compound	space group	case	method	result
tetragonal BaCrO₂	P4/mmm	-3% biaxial strain in the (001) plane, other dimensions held	PET-OMat-S (machine-learned potential)	strain-induced change in total energy 27.83 meV per atom; mean in-plane stress (negative in compression) -9.735 GPa
MoVS₄	-	atomically thin sheet, +1.6% uniaxial strain in its plane, at right angles to a shortest lattice vector, other dimensions held	SevenNet-l3i5 (machine-learned potential)	strain-induced change in total energy 2.563 meV per atom; 2D uniaxial stress σ (positive in tension) 1.739 N/m
orthorhombic B₃PAs₂	Imm2	+2.4% biaxial strain in the (100) plane	rev-vdW-DF2	strain-induced change in total energy 16.42 meV per atom; mean in-plane stress (negative in compression) 7.957 GPa
TaSn₃Se₈	-	atomically thin sheet, +1% biaxial strain in its plane	DFT (r2SCAN)	strain-induced change in total energy 2.059 meV per atom; mean in-plane 2D stress (positive = tensile) 0.797 N/m